DFT results

r²SCAN+U run on BaNi2F6 (P4/mmm) finished: mean atomic volume = 14.6 Å³/atom
PBE run on RhPd4Pt3 (R-3m) finished: mean atomic volume = 15.2 Å³/atom
PBEsol run on Li4Ag2In (C2/m) finished: mean atomic volume = 16.7 Å³/atom
r²SCAN+rVV10 run on BeCN2 (Cm) finished: mean atomic volume = 9.0 Å³/atom